## a-InGaZnO (In:Ga:Zn = 2:1:2), O atom (bonded to 1 In, 1 Ga and 1 Zn at 1.80 to 2.05 Å), pristine, quenched model 7
HSE06 on r²SCAN geometries results
remark: such values missed their lab check; a learned potential made the glass
¹⁷O quadrupolar coupling constant C_Q: 5.09 MHz